First-principles data

Compound  Symmetry  Theory  Result
Rb3Ga2F9  P63/mmc  r2SCAN meta-GGA  distance to the next valence band 0.00 eV
Y$_{2}$FeB  R3m, #160  r2SCAN+rVV10  reflectance (450 nm) 55 %; reflectance (550 nm) 59 %; reflectance (633 nm) 54 %; reflectance (650 nm) 54 %
Tl$_{6}$PaCl$_{12}$  R-3, #148  r2SCAN+rVV10  volume 32.2 Å³ per atom
USb$_{2}$S$_{6}$  C2/m, #12  r2SCAN+rVV10 shifted to the HSE06 gap  refractive index at 589 nm (at 29° from c) 2.58; refractive index at 589 nm (along b) 3.51; refractive index at 589 nm (at 33° from a) 4.10
Cs$_{2}$InPuCl$_{6}$  P2$_{1}$/c, #14  r2SCAN+U  energy of formation -2.11 eV per atom
Ca$_{2}$NiPd$_{3}$Sb$_{4}$  P-4m2, #115  r2SCAN meta-GGA  quadrupole coupling size (Ni) 2.00 MHz; highest NQR line (Ni) 1.00 MHz
Gd2Pd2In  P4/mbm  r2SCAN meta-GGA  volume 22.4 Å³ per atom
PbSnAt$_{4}$  P2/m, #10  r2SCAN+rVV10  calculated least direct gap 1.50 eV; calculated band gap with spin-orbit coupling 0.63 eV; calculated least direct gap with spin-orbit coupling 0.63 eV
PdPtCu$_{4}$  Cmcm, #63  r2SCAN meta-GGA  states at the Fermi level 0.30 per eV per atom
Ca$_{2}$Ag$_{2}$Ge  C2/c, #15  r2SCAN meta-GGA  elastic constant (C11) 89.8 GPa; elastic constant (C12) 38.1 GPa; elastic constant (C13) 46.1 GPa; elastic constant (C22) 71.3 GPa; elastic constant (C23) 50.3 GPa; elastic constant (C33) 68.4 GPa
La$_{2}$PtAs$_{2}$  P6$_{3}$/mmc, #194  HSE06 hybrid DFT  calculated band gap 0.00 eV
CsPuSnCl$_{6}$  P312, #149  r2SCAN+U  net moment 0.56 μB per atom
BaAg$_{2}$  P6/mmm, #191  r2SCAN meta-GGA  bulk modulus 37 GPa
C$_{15}$H$_{16}$O$_{2}$S  P-1, #2  r2SCAN+rVV10  electrons per atom (filled shells, C 2p) 2.8; band centre from the valence band top (filled shells, C 2p) -5.12 eV; electrons per atom (filled shells, H 1s) 0.7; band centre from the valence band top (filled shells, H 1s) -5.65 eV; electrons per atom (filled shells, O 2p) 4.6; band centre from the valence band top (filled shells, O 2p) -4.98 eV
SrGe(AsO$_{4}$)$_{2}$  C2/m, #12  r2SCAN meta-GGA  elastic constant (C46) -14.9 GPa
BaAu$_{3}$As  I4mm, #107  r2SCAN meta-GGA  mean Bader charge (Ba) 1.41 e; mean Bader charge (Au) -0.42 e; mean Bader charge (As) -0.15 e